Calculated properties

formula	space group	functional	result	experiment
SnTi2Se6	C2/m	rev-vdW-DF2	near-Fermi-level density of states (DOS, window half-width ≈ 0.2 eV) 0.344 states/eV per atom	-
TaW3Cu2	Cmmm	DFT (PBEsol)	volume per atom 14.7 A^3/atom	-
Cu2CdGeTe4	Ama2	SevenNet-l3i5 (machine-learned potential)	volume per atom 29.5 A^3/atom	-
L12 ZrPt3	Pm-3m	DFT (PBEsol)	E_form -1.06 eV atom⁻¹	ZrPt3 (P63/mmc): formation enthalpy = -552 kJ/mol (298 K)